{"formula": "interstitial hydrogen near the interface between amorphous Al2O3 and the underlying amorphous SiO2", "case": "2.6 Å into the amorphous Al2O3 from interface 1, bonded to 1 O at charge +1, bonded to 2 Al at charge -1", "xc": "HSE06", "remark": "one site in one model; shallow levels aren't counted; its depth differs with its charge", "equilibrium trap charge state with EF at Ev of a-Al2O3 [e]": 1, "equilibrium charge state at EF = EC in a-Al2O3 [e]": -1}